First-principles data

We ran PET-OMat-S (machine-learned potential) on tetragonal NbNiCo2 [P4/mmm] and found that its average volume per atom is 12.2 Å³/atom.
We ran PBE+rVV10L on tetragonal ZnSnO2 [P4mm] and found that its m_e* is 0.34 m0.
When tetragonal TiCo4Al8 [I4/mmm] is calculated with PBEsol, the ρ is 4.791 g cm⁻³, the mean nearest-neighbour (NN) spacing is 2.484 Å, the unit-cell edge length a is 8.307 Å, the c-axis lattice parameter is 5.017 Å and the average of the 20 shortest interatomic distances from the Ti site is 3.064 Å.
When InAlSb2 [R3m] (+4.5% shear strain between [11-20] and [0001]) is calculated with PBE (remark: doubtful: the gap is so narrow that the bands may be crossed or inverted), the theoretical min. direct gap is 0.141 eV.